First-principles data

crystal; space group; system; functional; Seebeck coefficient at 300 K (doping 1e+18 per cm³) [μV/K]; Seebeck coefficient at 300 K (doping 1e+19 per cm³) [μV/K]; Seebeck coefficient at 300 K (doping 1e+20 per cm³) [μV/K]; Seebeck coefficient at 300 K (doping 1e+21 per cm³) [μV/K]
HfNbP3O12; R3c, #161; electron carriers; HSE06 with spin–orbit coupling; -716; -518; -319; -116
Hf2O(PO4)2; Cmce; holes; r²SCAN with spin–orbit coupling; 678; 480; 283; 103